Calculated properties

compound & case & theory & remark & indium-115 quadrupolar coupling C_Q [MHz] \\
\hline
amorphous multicomponent oxide with In, Ga and Zn cations in a mole ratio of 10:1:1 & In atom (bonded to 5 O at 2.07 to 2.27 Å), pristine structure from quench run 5 & LAK on r2SCAN geometries & such values missed their lab check, which had only other elements; a learned potential made the glass & 195 \\